interstitial H in amorphous In2O3 (in cells of 150 atoms), structure 3, 150 atoms per cell by DD-PBE0 (remark: a learned potential made the glass; not checked against measurements) => transition level below conduction band (+1/-1, between each charge's most stable site, counting only the hydride at -1) -1.32 eV, transition level below conduction band (+1/-1, between each charge's most stable site) -1.26 eV
Q³ α-cristobalite SiO2(101) surface (4.9 SiOH nm⁻²), band of the symmetric C-H stretch of CH2 bonded to two C (2 modes per cell) at the reacting site after the step O-H* + SiMe3(NC4H8) → O-SiMe2(NC4H8)* + CH4, cell area 1.6 nm² by r²SCAN+rVV10 (remark: the product may have lower forms) => mean length of the stretching bonds 1.092 Å, Cartesian force constant between the bond's two atoms (along the bond) 30.2 eV/Å²